Simulation summary

Compound & Symmetry & Method & Compression modulus [GPa] \\
\hline
SrC4H4O6·H2O & P21, No. 4 & r²SCAN+rVV10 & 28 \\